Relaxed structures from a DFT study of C on Te's site in Bi3SbTe6 (R-3m)

They can include metastable forms and reference structures, such as a clean host or a free molecule. Learned potentials proposed many of the starting structures, and made any amorphous part.

A periodic cell (Bi18CSb6Te35, charge +2), relaxed in r2SCAN+rVV10:
60
Lattice="-4.3691 -2.5225 -10.4233 8.7383 5.045 -10.4233 0 -15.1351 0" pbc="T T T"
Te 4.362 -5.065 -20.744
Sb 4.33 -7.353 -18.937
Bi 4.429 -0.046 -18.704
Te 2.264 -6.287 -17.072
Te 2.313 -13.648 -16.949
Te 4.394 -2.507 -16.946
Te 4.299 -10.595 -16.674
C 3.44 -12.303 -15.735
Te -0.111 -12.75 -14.214
Te 2.228 -8.765 -14.167
Te 0.033 -5.064 -14.211
Te 4.352 -5.109 -14.167
Te 6.531 -8.813 -14.118
Te 2.16 -1.171 -14.109
Te 6.577 -1.181 -14.117
Bi 2.654 -11.758 -13.713
Sb 4.379 -7.571 -12.477
Bi -2.08 -3.803 -12.461
Bi 6.564 -3.793 -12.53
Bi 0.017 -7.588 -12.381
Bi 2.166 -3.806 -12.41
Sb -0.02 -0.016 -12.444
Bi -2.153 -11.358 -12.345
Bi 4.367 -0.095 -12.287
Bi 6.692 3.86 -12.216
Te -2.204 -13.901 -10.366
Te 0.05 -10.124 -10.369
Te 4.337 -10.096 -10.363
Te -2.178 -6.304 -10.377
Te 2.224 -6.285 -10.393
Te 6.525 -6.236 -10.44
Te -0.012 -2.524 -10.374
Te 4.386 -2.455 -10.439
Te 2.199 -13.813 -10.292
Te 6.584 1.283 -10.324
Bi 6.393 -8.797 -8.554
Sb 4.165 -12.645 -8.49
Bi -2.081 -8.826 -8.391
Sb 0.053 -5.049 -8.399
Bi -0.115 -12.612 -8.335
Bi 2.148 -8.833 -8.306
Bi 4.352 -5.082 -8.256
Bi 2.167 -1.224 -8.331
Bi 6.55 -1.156 -8.218
Bi -2.136 -1.339 -8.09
Te 2.176 -11.404 -6.664
Te -2.307 -11.367 -6.644
Te 4.376 -7.582 -6.576
Te 0.018 -7.488 -6.611
Te -2.054 -3.889 -6.592
Te 2.127 -3.822 -6.606
Te 4.32 0.125 -6.611
Te 0.022 0.004 -6.49
Te 0.043 -10.063 -3.795
Te 2.141 -6.287 -3.69
Te 0.003 -2.557 -3.707
Te 2.269 1.304 -3.712
Sb 0.025 -4.969 -2.056
Bi -0.001 -12.526 -2.016
Te -0.003 -0.021 -0.035

A periodic cell (Bi18CSb6Te35, charge +4, net moment 2 μB), relaxed in HSE06 with forces of up to 0.11 eV/Å left:
60
Lattice="-4.3691 -2.5225 -10.4233 8.7383 5.045 -10.4233 0 -15.1351 0" pbc="T T T"
Te 4.374 -5.124 -20.73
Sb 4.354 -7.378 -18.966
Bi 4.387 -0.146 -18.896
Te 2.276 -6.308 -17.079
Te 4.388 -2.532 -17.02
Te 2.519 1.452 -17
Te 4.354 -10.528 -16.924
C 4.345 2.506 -16.688
Te 4.362 -5.114 -14.174
Te -0.001 -5.034 -14.237
Te 0.027 -12.679 -14.107
Te 2.252 -8.842 -14.131
Te 6.505 -8.822 -14.109
Te 2.142 -1.208 -14.106
Te 6.578 -1.201 -14.131
Bi -2.195 -11.356 -12.504
Sb 4.434 -7.597 -12.538
Bi 0.006 -7.546 -12.512
Bi 2.177 -3.795 -12.505
Bi 6.577 -3.793 -12.511
Sb -0.029 -0.017 -12.488
Bi -2.113 -3.811 -12.433
Bi 2.107 -11.291 -12.346
Bi 4.384 -0.101 -12.347
Bi 6.647 3.836 -12.245
Te 0.075 -10.13 -10.472
Te 4.372 -2.44 -10.472
Te 8.671 5.004 -10.469
Te -2.189 -13.864 -10.385
Te 4.362 -10.076 -10.364
Te -2.154 -6.364 -10.416
Te 6.52 -6.254 -10.414
Te 0.007 -2.535 -10.385
Te 6.563 1.246 -10.363
Te 2.12 -6.265 -10.308
Te 2.209 1.274 -10.27
Bi 6.439 -8.744 -8.472
Sb 0.159 -5.156 -8.544
Sb 4.175 2.408 -8.514
Bi -2.041 -1.179 -8.419
Bi -0.055 -12.586 -8.294
Bi 2.191 -8.876 -8.276
Bi -2.175 -8.8 -8.262
Bi 4.4 -5.054 -8.261
Bi 2.182 -1.324 -8.294
Bi 6.517 -1.234 -8.276
Te 0.045 -7.49 -6.655
Te -2.291 -11.371 -6.649
Te 2.232 -11.43 -6.638
Te 4.372 -7.551 -6.597
Te 2.114 -3.866 -6.649
Te 0.003 -0.001 -6.599
Te 4.325 0.078 -6.638
Te -2.57 -3.581 -6.502
Te 0.01 -10.098 -3.813
Te 2.122 -6.28 -3.751
Te -0.016 -2.571 -3.687
Te 2.258 1.3 -3.694
Sb 0.008 -4.976 -2.115
Bi 0.015 -12.538 -2.009

A periodic cell (Bi18CSb6Te35, charge +3, net moment 1 μB), relaxed in HSE06 with forces of up to 0.12 eV/Å left:
60
Lattice="-4.3691 -2.5225 -10.4233 8.7383 5.045 -10.4233 0 -15.1351 0" pbc="T T T"
Te 4.378 -5.06 -20.78
Sb 4.35 -7.257 -18.992
Bi 4.44 -0.019 -18.899
Te 2.248 -6.244 -17.172
Te 4.383 -2.464 -17.079
Te 2.323 -13.756 -16.99
Te 4.268 -12.259 -15.525
Te 0.056 -12.65 -14.208
Te 2.322 -8.855 -14.189
Te 6.439 -8.809 -14.175
Te 4.399 -5.065 -14.24
Te 0.02 -5.004 -14.22
Te 2.158 -1.128 -14.176
Te 6.58 -1.106 -14.227
C 4.252 -12.58 -13.479
Sb -0.037 -15.11 -12.584
Bi 2.319 -11.461 -12.569
Bi 2.291 -3.779 -12.551
Bi 6.306 -11.437 -12.526
Bi -2.142 -11.314 -12.483
Bi 0.075 -7.573 -12.511
Sb 4.411 -7.507 -12.517
Bi -2.198 -3.788 -12.506
Bi 6.557 -3.693 -12.55
Bi 4.37 0.312 -12.537
Te -2.192 -13.837 -10.49
Te 8.652 -10.123 -10.548
Te -2.149 -6.303 -10.454
Te 2.208 -6.274 -10.456
Te 6.531 -6.232 -10.51
Te 0.043 -10.05 -10.432
Te -0.014 -2.502 -10.409
Te 4.339 -2.434 -10.431
Te 6.552 1.304 -10.405
Te 2.286 -13.784 -10.253
Te 4.408 -10.003 -10.323
Bi 6.4 -8.801 -8.589
Bi -2.023 -1.37 -8.637
Sb 0.081 -5.124 -8.453
Sb 4.18 -12.713 -8.387
Bi -0.103 -12.581 -8.366
Bi -2.134 -8.737 -8.369
Bi 4.362 -4.979 -8.435
Bi 6.5 -1.166 -8.356
Bi 2.132 -8.788 -8.32
Bi 2.198 -1.314 -8.321
Te -2.032 -3.831 -6.809
Te -0.091 -15.155 -6.709
Te 2.155 -11.377 -6.674
Te -2.296 -11.301 -6.717
Te 4.378 -7.525 -6.692
Te 2.142 -3.834 -6.68
Te 0.013 -7.456 -6.625
Te 4.32 0.074 -6.625
Te 2.25 -13.8 -3.752
Te 0.014 -10.041 -3.789
Te 2.151 -6.243 -3.775
Te -0.063 -2.55 -3.803
Sb 0 -4.926 -2.199
Bi -0.033 -12.572 -2.024

A periodic cell (Bi18CSb6Te35, charge +2), relaxed in HSE06 with forces of up to 0.12 eV/Å left:
60
Lattice="-4.3691 -2.5225 -10.4233 8.7383 5.045 -10.4233 0 -15.1351 0" pbc="T T T"
Te 4.369 -5.059 -20.784
Sb 4.339 -7.257 -18.997
Bi 4.456 -0.038 -18.899
Te 2.227 -6.247 -17.195
Te 4.358 -2.475 -17.065
Te 2.416 -13.721 -16.994
Te 4.17 -12.015 -15.593
Te 6.588 -1.112 -14.257
Te 0.08 -12.65 -14.172
Te 2.332 -8.892 -14.181
Te 6.456 -8.824 -14.195
Te 4.396 -5.073 -14.248
Te 0.029 -5.009 -14.235
Te 2.161 -1.123 -14.206
C 4.25 -12.534 -13.525
Sb -0.03 -15.115 -12.589
Bi 6.281 -11.449 -12.577
Bi 2.301 -3.767 -12.558
Bi 6.555 -3.694 -12.56
Bi 4.394 0.393 -12.64
Bi 2.388 -11.482 -12.542
Bi -2.127 -11.317 -12.465
Bi 0.105 -7.552 -12.515
Sb 4.385 -7.507 -12.509
Bi -2.193 -3.798 -12.505
Te -2.184 -13.848 -10.485
Te -2.141 -6.326 -10.491
Te 2.238 -6.295 -10.526
Te 6.536 -6.234 -10.528
Te 8.676 5.004 -10.546
Te 0.002 -10.051 -10.384
Te -0.02 -2.522 -10.397
Te 4.329 -2.442 -10.437
Te 6.546 1.309 -10.415
Te 4.417 -10.003 -10.306
Te 2.289 -13.801 -10.235
Bi 6.423 -8.797 -8.578
Bi -2.033 -1.394 -8.622
Bi 4.349 -4.97 -8.476
Sb 4.164 -12.703 -8.394
Bi -0.103 -12.584 -8.389
Bi -2.127 -8.749 -8.374
Sb 0.046 -5.126 -8.397
Bi 6.489 -1.152 -8.369
Bi 2.129 -8.783 -8.321
Bi 2.186 -1.319 -8.319
Te -2.013 -3.86 -6.819
Te -0.087 -15.171 -6.701
Te 2.149 -11.364 -6.677
Te -2.311 -11.301 -6.718
Te 4.382 -7.529 -6.709
Te 2.145 -3.846 -6.673
Te 0.006 -7.482 -6.592
Te 4.313 0.069 -6.628
Te 0.019 -10.047 -3.776
Te 2.157 -6.253 -3.773
Te -0.055 -2.558 -3.813
Te 2.255 -13.807 -3.749
Sb 0.014 -4.933 -2.208
Bi -0.05 -12.601 -2.026

A periodic cell (Bi18CSb6Te35, charge +1, net moment 1 μB), relaxed in HSE06 with forces of up to 0.16 eV/Å left:
60
Lattice="-4.3691 -2.5225 -10.4233 8.7383 5.045 -10.4233 0 -15.1351 0" pbc="T T T"
Te 4.373 -5.068 -20.789
Sb 4.354 -7.265 -19.004
Bi 4.391 -0.034 -18.903
Te 2.224 -6.256 -17.202
Te 2.178 -13.861 -17.145
Te 4.35 -2.48 -17.063
Te 4.25 -11.955 -15.537
Te 4.392 -5.07 -14.251
Te 0.093 -12.66 -14.174
Te 2.332 -8.882 -14.172
Te 6.45 -8.832 -14.19
Te 0.021 -5.013 -14.235
Te 2.149 -1.122 -14.207
Te 6.59 -1.121 -14.237
C 4.302 -12.494 -13.47
Bi 2.294 -3.754 -12.57
Bi 4.379 0.414 -12.636
Sb 0.026 -15.079 -12.499
Bi 2.408 -11.493 -12.524
Bi 6.286 -11.435 -12.541
Bi -2.108 -11.331 -12.484
Bi 0.108 -7.551 -12.52
Sb 4.379 -7.497 -12.501
Bi -2.204 -3.773 -12.525
Bi 6.557 -3.719 -12.541
Te -2.185 -13.847 -10.484
Te 8.693 -10.111 -10.505
Te -2.156 -6.322 -10.474
Te 2.223 -6.287 -10.53
Te 6.538 -6.242 -10.517
Te 2.189 -13.862 -10.369
Te 0 -10.049 -10.391
Te -0.039 -2.525 -10.386
Te 4.334 -2.449 -10.446
Te 6.541 1.292 -10.423
Te 4.421 -9.992 -10.307
Bi -2.027 -1.385 -8.586
Bi 6.413 -8.865 -8.513
Bi 4.347 -4.974 -8.491
Bi -0.047 -12.6 -8.435
Bi -2.129 -8.747 -8.387
Sb 0.018 -5.112 -8.381
Bi 2.198 -1.27 -8.359
Bi 6.497 -1.163 -8.365
Sb 4.305 -12.646 -8.346
Bi 2.13 -8.781 -8.319
Te -2.055 -3.846 -6.795
Te -0.043 -15.155 -6.695
Te 2.197 -11.363 -6.694
Te -2.293 -11.312 -6.743
Te 4.365 -7.532 -6.692
Te 2.141 -3.823 -6.698
Te -0.003 -7.486 -6.593
Te 4.338 0.094 -6.637
Te 0.016 -10.051 -3.782
Te 2.157 -6.256 -3.785
Te -0.066 -2.564 -3.805
Te 2.247 -13.812 -3.741
Sb 0.021 -4.939 -2.204
Bi -0.043 -12.611 -2.054

A periodic cell (Bi18CSb6Te35), relaxed in HSE06 with forces of up to 0.18 eV/Å left:
60
Lattice="-4.3691 -2.5225 -10.4233 8.7383 5.045 -10.4233 0 -15.1351 0" pbc="T T T"
Sb 4.388 -7.278 -19.023
Bi 4.327 -0.076 -18.974
Te 2.242 -6.262 -17.225
Te 4.362 -2.522 -17.097
Te 2.071 1.091 -17.138
Te 4.367 -11.349 -15.803
Te 0.114 -12.652 -14.156
Te 2.304 -8.807 -14.213
Te 6.484 -8.79 -14.189
Te 4.329 -5.06 -14.151
Te -0.007 -5.009 -14.17
Te 2.141 -1.15 -14.214
Te 6.597 -1.171 -14.242
C 4.381 -12.339 -13.802
Bi 4.384 0.558 -12.929
Bi 2.512 -11.415 -12.646
Bi 6.297 -11.393 -12.625
Sb 0.051 -15.053 -12.457
Bi 0.076 -7.557 -12.527
Sb 4.399 -7.495 -12.46
Bi 6.535 -3.778 -12.455
Bi 2.209 -3.721 -12.458
Bi -2.091 -11.374 -12.431
Bi -2.23 -3.732 -12.448
Te -2.176 -13.882 -10.456
Te -2.181 -6.338 -10.453
Te 2.199 -6.297 -10.498
Te 6.537 -6.279 -10.488
Te 2.177 1.246 -10.491
Te 6.515 1.263 -10.482
Te -4.349 -10.121 -10.375
Te 0.045 -10.093 -10.415
Te 8.693 -10.106 -10.408
Te 4.336 -2.471 -10.438
Te 4.517 -9.996 -10.267
Te -0.175 -2.484 -10.286
Bi -0.015 -12.648 -8.491
Bi 4.364 -4.977 -8.505
Bi -2.095 -8.769 -8.389
Sb 0.013 -5.083 -8.435
Bi 2.14 -1.262 -8.386
Bi 6.488 -1.17 -8.379
Sb 4.312 2.488 -8.414
Bi 2.194 -8.825 -8.343
Bi 6.524 -8.976 -8.174
Bi -2.235 -1.455 -8.185
Te -2.261 -11.35 -6.772
Te 2.219 -11.401 -6.725
Te -2.094 -3.973 -6.726
Te 2.137 -3.817 -6.732
Te 4.326 0.074 -6.676
Te 4.346 -7.554 -6.624
Te 0.033 -7.502 -6.641
Te -0.012 -0.026 -6.633
Te 2.143 -6.283 -3.773
Te -0.049 -2.558 -3.807
Te 2.228 -13.833 -3.727
Te 0.011 -10.079 -3.74
Sb 0 -4.95 -2.222
Bi -0.017 -12.606 -2.044

A periodic cell (Bi18CSb6Te35, charge -1, net moment 1 μB), relaxed in HSE06:
60
Lattice="-4.3691 -2.5225 -10.4233 8.7383 5.045 -10.4233 0 -15.1351 0" pbc="T T T"
Sb 4.361 -7.568 -18.827
Bi 4.364 -0.025 -18.834
Te 4.391 -10.024 -17.152
Te 2.132 1.228 -17.173
Te 2.232 -6.35 -17.115
Te 4.369 -2.529 -17.075
Te 0.062 -12.709 -14.171
Te 2.304 -8.844 -14.184
Te 6.451 -8.84 -14.173
Te 4.372 -5.097 -14.162
Te 0.017 -5.047 -14.202
Te 2.138 -1.161 -14.175
Te 6.602 -1.153 -14.189
C 4.375 2.522 -13.234
Bi 2.458 -11.509 -12.539
Bi -2.139 -11.359 -12.46
Bi 0.065 -7.581 -12.484
Sb 4.393 -7.558 -12.486
Bi -2.195 -3.809 -12.466
Bi 2.203 -3.74 -12.46
Bi 6.577 -3.724 -12.486
Sb 0.011 0.003 -12.492
Bi 4.374 0.315 -12.544
Bi 6.289 3.626 -12.527
Te -2.165 -6.324 -10.453
Te 6.55 -6.283 -10.453
Te -2.207 -13.867 -10.44
Te 0.002 -10.106 -10.408
Te 4.371 -10.06 -10.38
Te 2.181 -6.29 -10.443
Te -0.002 -2.549 -10.435
Te 4.36 -2.515 -10.408
Te 2.153 1.239 -10.367
Te 6.584 1.243 -10.377
Te 8.728 5.037 -10.425
Bi -0.022 -12.645 -8.387
Bi -2.176 -8.858 -8.424
Bi 2.178 -8.823 -8.378
Bi 6.531 -8.823 -8.409
Sb -0.004 -5.053 -8.404
Bi 4.351 -5.026 -8.429
Bi -2.221 -1.286 -8.445
Bi 2.147 -1.271 -8.385
Bi 6.56 -1.275 -8.376
Sb 4.341 2.504 -8.397
Te -2.256 -11.383 -6.694
Te 2.23 -11.381 -6.699
Te 4.364 -7.566 -6.652
Te -0.012 -7.508 -6.691
Te -2.117 -3.802 -6.729
Te 2.126 -3.835 -6.696
Te 4.37 0.051 -6.702
Te -0.027 -0.018 -6.642
Te 0.009 -10.08 -3.779
Te 2.145 -6.279 -3.74
Te -0.054 -2.61 -3.75
Te 2.232 1.288 -3.725
Sb 0.022 -5.033 -2.065
Bi -0.028 -12.613 -2.045
Te 0.014 -7.583 -0.018

A periodic cell (Bi18CSb6Te35, charge -2), relaxed in HSE06:
60
Lattice="-4.3691 -2.5225 -10.4233 8.7383 5.045 -10.4233 0 -15.1351 0" pbc="T T T"
Sb 4.359 -7.576 -18.806
Bi 4.355 -0.03 -18.838
Te 2.128 1.226 -17.166
Te 4.388 -10.029 -17.137
Te 2.231 -6.351 -17.103
Te 4.376 -2.524 -17.077
Te 0.05 -12.729 -14.171
Te 2.319 -8.818 -14.197
Te 6.439 -8.811 -14.172
Te 4.374 -5.068 -14.15
Te 0.018 -5.049 -14.184
Te 2.114 -1.16 -14.174
Te 6.632 -1.152 -14.199
C 4.389 2.533 -13.474
Bi 2.588 -11.571 -12.629
Bi 4.383 0.461 -12.629
Bi 6.181 3.567 -12.6
Bi -2.118 -11.371 -12.458
Bi 0.082 -7.587 -12.481
Sb 4.391 -7.547 -12.492
Bi -2.218 -3.819 -12.462
Bi 2.202 -3.715 -12.457
Bi 6.58 -3.705 -12.482
Sb 0.001 -0.002 -12.495
Te -2.215 -13.871 -10.433
Te -4.352 -10.107 -10.429
Te 0.015 -10.111 -10.406
Te 4.358 -10.045 -10.369
Te -2.161 -6.326 -10.443
Te 2.179 -6.285 -10.429
Te 6.551 -6.278 -10.443
Te -0.011 -2.552 -10.43
Te 4.361 -2.5 -10.407
Te 2.132 1.228 -10.354
Te 6.59 1.226 -10.367
Te 8.711 5.028 -10.431
Bi -2.24 -1.295 -8.452
Bi -0.014 -12.648 -8.398
Bi -2.159 -8.872 -8.431
Bi 2.186 -8.815 -8.387
Bi 6.52 -8.828 -8.414
Sb -0.012 -5.05 -8.382
Bi 4.347 -5.004 -8.433
Bi 2.148 -1.258 -8.397
Bi 6.57 -1.271 -8.386
Sb 4.339 2.505 -8.396
Te -2.255 -11.378 -6.688
Te 2.225 -11.382 -6.701
Te 4.37 -7.562 -6.652
Te -0.013 -7.507 -6.68
Te -2.122 -3.8 -6.713
Te 2.129 -3.835 -6.69
Te -0.037 -0.022 -6.65
Te 4.366 0.048 -6.705
Te 0.008 -10.078 -3.761
Te 2.17 -6.291 -3.728
Te -0.039 -2.635 -3.749
Te 2.206 1.275 -3.72
Sb 0.03 -5.04 -2.069
Bi -0.048 -12.626 -2.039

A periodic cell (Bi18CSb6Te35, net moment 2 μB), relaxed in HSE06 with forces of up to 0.13 eV/Å left:
60
Lattice="-4.3691 -2.5225 -10.4233 8.7383 5.045 -10.4233 0 -15.1351 0" pbc="T T T"
Te 4.373 -5.104 -20.78
Sb 4.36 -7.329 -19.008
Bi 4.39 -0.038 -18.911
Te 2.212 -13.833 -17.152
Te 2.234 -6.28 -17.204
Te 4.354 -2.49 -17.069
Te 4.26 -11.872 -15.561
Te 0.109 -12.655 -14.152
Te 2.33 -8.874 -14.175
Te 6.439 -8.84 -14.198
Te 4.346 -5.063 -14.205
Te 0.018 -5.014 -14.225
Te 2.149 -1.122 -14.214
Te 6.587 -1.131 -14.249
C 4.328 -12.476 -13.496
Bi 4.385 0.437 -12.671
Sb 0.033 -15.078 -12.5
Bi 2.473 -11.45 -12.47
Bi 6.282 -11.436 -12.538
Bi -2.099 -11.348 -12.476
Bi 0.1 -7.552 -12.526
Sb 4.371 -7.499 -12.504
Bi -2.188 -3.77 -12.51
Bi 2.209 -3.691 -12.479
Bi 6.53 -3.73 -12.535
Te -2.19 -13.868 -10.482
Te -2.16 -6.332 -10.484
Te 2.217 -6.293 -10.524
Te 6.552 -6.249 -10.513
Te 4.343 -2.449 -10.455
Te 8.701 5.016 -10.498
Te 2.191 -13.86 -10.378
Te 0.003 -10.067 -10.4
Te -0.086 -2.497 -10.384
Te 6.544 1.275 -10.433
Te 4.457 -9.999 -10.319
Bi 4.357 -4.982 -8.493
Bi -0.047 -12.61 -8.432
Sb 4.33 -12.619 -8.373
Bi -2.124 -8.772 -8.389
Bi 6.583 -8.82 -8.444
Sb -0.001 -5.075 -8.433
Bi -2.252 -1.333 -8.447
Bi 2.142 -1.274 -8.374
Bi 6.497 -1.18 -8.361
Bi 2.181 -8.783 -8.345
Te -2.077 -3.842 -6.8
Te -0.078 -15.165 -6.695
Te 2.216 -11.37 -6.712
Te -2.291 -11.328 -6.741
Te 4.412 -7.537 -6.703
Te 2.13 -3.831 -6.723
Te 4.328 0.096 -6.664
Te 0.013 -7.479 -6.638
Te 0.012 -10.066 -3.788
Te 2.159 -6.276 -3.789
Te -0.063 -2.585 -3.794
Te 2.246 -13.82 -3.749
Sb 0.021 -4.968 -2.21
Bi -0.035 -12.605 -2.081

A periodic cell (Bi18CSb6Te35), relaxed in HSE06:
60
Lattice="-4.3691 -2.5225 -10.4233 8.7383 5.045 -10.4233 0 -15.1351 0" pbc="T T T"
Te 4.373 -5.075 -20.785
Sb 4.364 -7.282 -19.002
Bi 4.36 -0.036 -18.916
Te 2.21 -6.273 -17.208
Te 2.104 1.205 -17.166
Te 4.34 -2.484 -17.067
Te 4.369 -11.716 -15.601
Te 0.105 -12.654 -14.157
Te 2.346 -8.89 -14.196
Te 6.455 -8.84 -14.189
Te 4.387 -5.07 -14.23
Te 0.011 -5.023 -14.215
Te 2.128 -1.137 -14.205
Te 6.592 -1.144 -14.238
C 4.362 -12.426 -13.559
Bi 4.379 0.485 -12.723
Bi 2.475 -11.489 -12.551
Bi 2.283 -3.743 -12.56
Sb 0.04 -15.057 -12.456
Bi 6.296 -11.414 -12.534
Bi -2.102 -11.344 -12.468
Bi 0.119 -7.557 -12.529
Sb 4.375 -7.506 -12.5
Bi -2.217 -3.758 -12.527
Bi 6.56 -3.738 -12.508
Te -2.192 -13.845 -10.467
Te 8.703 -10.094 -10.451
Te -2.164 -6.324 -10.467
Te 2.204 -6.291 -10.526
Te 6.54 -6.257 -10.5
Te 4.331 -2.452 -10.452
Te 2.115 1.219 -10.471
Te 0.009 -10.065 -10.393
Te 6.536 1.266 -10.444
Te 4.454 -9.993 -10.287
Te -0.087 -2.528 -10.35
Bi -0.025 -12.62 -8.462
Bi 4.343 -4.976 -8.511
Bi -2.065 -1.373 -8.483
Bi 6.457 -8.896 -8.419
Bi -2.131 -8.755 -8.399
Sb -0.013 -5.105 -8.383
Bi 2.192 -1.251 -8.357
Bi 6.5 -1.174 -8.365
Bi 2.146 -8.788 -8.317
Sb 4.341 2.493 -8.334
Te -2.279 -11.326 -6.752
Te -2.107 -3.839 -6.763
Te 2.21 -11.371 -6.698
Te 4.354 -7.527 -6.679
Te 2.139 -3.822 -6.717
Te -0.009 -0.007 -6.658
Te -0.006 -7.499 -6.607
Te 4.345 0.08 -6.634
Te 2.194 -13.835 -3.766
Te 0.014 -10.058 -3.767
Te 2.163 -6.268 -3.785
Te -0.072 -2.563 -3.799
Sb 0.017 -4.953 -2.222
Bi -0.049 -12.618 -2.081

A periodic cell (Bi18CSb6Te35, charge +2, net moment 2 μB), relaxed in HSE06 with forces of up to 0.21 eV/Å left:
60
Lattice="-4.3691 -2.5225 -10.4233 8.7383 5.045 -10.4233 0 -15.1351 0" pbc="T T T"
Te 4.381 -5.066 -20.793
Sb 4.367 -7.262 -19.011
Bi 4.375 -0.016 -18.898
Te 2.112 -13.894 -17.18
Te 2.249 -6.254 -17.184
Te 4.371 -2.472 -17.076
Te 4.372 -12.171 -15.451
Te 0.076 -12.662 -14.214
Te 2.323 -8.852 -14.177
Te 6.426 -8.809 -14.162
Te 4.397 -5.059 -14.25
Te 0.015 -5.008 -14.227
Te 2.149 -1.129 -14.196
Te 6.585 -1.115 -14.222
C 4.335 -12.531 -13.4
Bi 2.289 -3.758 -12.569
Sb 0.011 -15.084 -12.523
Bi 2.356 -11.488 -12.55
Bi 6.315 -11.432 -12.478
Bi -2.113 -11.326 -12.502
Bi 0.069 -7.566 -12.511
Sb 4.406 -7.497 -12.52
Bi -2.204 -3.769 -12.534
Bi 6.563 -3.712 -12.542
Bi 4.36 0.341 -12.545
Te -2.19 -13.834 -10.499
Te 8.687 -10.096 -10.503
Te -2.157 -6.304 -10.466
Te 6.534 -6.237 -10.507
Te 2.175 -13.857 -10.399
Te 0.035 -10.048 -10.435
Te 2.18 -6.256 -10.45
Te -0.026 -2.508 -10.409
Te 4.343 -2.441 -10.445
Te 6.546 1.286 -10.416
Te 4.391 -9.997 -10.339
Bi 6.385 -8.881 -8.554
Bi -2.012 -1.361 -8.617
Bi 4.365 -4.986 -8.456
Bi -0.048 -12.59 -8.407
Bi -2.134 -8.731 -8.396
Sb 0.059 -5.105 -8.44
Bi 2.209 -1.271 -8.366
Bi 6.508 -1.18 -8.352
Sb 4.287 2.469 -8.367
Bi 2.13 -8.781 -8.319
Te -2.275 -11.306 -6.751
Te -2.087 -3.806 -6.78
Te -0.046 -15.137 -6.706
Te 2.196 -11.372 -6.691
Te 4.368 -7.533 -6.683
Te 2.141 -3.814 -6.707
Te 0.003 -7.456 -6.63
Te 4.339 0.096 -6.64
Te 2.235 -13.806 -3.759
Te 0.015 -10.041 -3.796
Te 2.157 -6.246 -3.792
Te -0.071 -2.552 -3.802
Sb 0.015 -4.934 -2.211
Bi -0.023 -12.58 -2.051

A periodic cell (Bi18CSb6Te35, charge +4), relaxed in HSE06:
60
Lattice="-4.3691 -2.5225 -10.4233 8.7383 5.045 -10.4233 0 -15.1351 0" pbc="T T T"
Te 4.368 -5.147 -20.723
Sb 4.367 -7.407 -18.961
Bi 4.355 -0.145 -18.898
Te 2.272 -6.327 -17.085
Te 4.344 -2.524 -16.987
Te 2.415 1.392 -17.005
Te 4.341 -10.562 -16.95
C 4.307 2.484 -16.68
Te -0.021 -5.028 -14.267
Te 4.371 -5.131 -14.193
Te 0.019 -12.676 -14.08
Te 2.241 -8.817 -14.116
Te 6.473 -8.824 -14.109
Te 2.141 -1.216 -14.08
Te 6.594 -1.221 -14.116
Bi -2.224 -11.344 -12.553
Bi 2.172 -3.823 -12.553
Sb 4.431 -7.593 -12.517
Bi -0.012 -7.514 -12.531
Bi -2.108 -3.75 -12.476
Bi 6.596 -3.822 -12.529
Bi 2.008 -11.253 -12.267
Bi 4.367 -0.206 -12.267
Sb 0.074 0.041 -12.326
Bi 6.68 3.856 -12.256
Te 0.019 -10.101 -10.472
Te 4.37 -2.503 -10.471
Te 8.666 5.002 -10.471
Te -2.183 -13.871 -10.398
Te 4.361 -10.055 -10.361
Te -2.173 -6.346 -10.407
Te 6.526 -6.279 -10.405
Te 0.004 -2.526 -10.399
Te 2.165 1.249 -10.401
Te 6.58 1.235 -10.362
Te 2.097 -6.26 -10.301
Bi 6.422 -8.772 -8.473
Sb 0.139 -5.129 -8.54
Bi -2.008 -1.162 -8.447
Sb 4.413 2.547 -8.376
Bi 0.033 -12.597 -8.333
Bi 2.184 -8.878 -8.273
Bi 2.215 -1.242 -8.333
Bi 6.513 -1.241 -8.274
Bi -2.232 -8.773 -8.223
Bi 4.396 -5.117 -8.223
Te -2.246 -11.39 -6.689
Te 0.028 -7.484 -6.662
Te 2.122 -3.82 -6.69
Te 2.3 -11.426 -6.642
Te 4.356 -7.591 -6.564
Te 0.022 0.011 -6.626
Te 4.364 0.135 -6.643
Te -2.604 -3.577 -6.529
Te 0.006 -10.12 -3.843
Te 2.112 -6.265 -3.771
Te -0.036 -2.597 -3.686
Te 2.253 1.3 -3.699
Bi 0.068 -12.566 -2.052
Sb 0.01 -4.982 -2.095
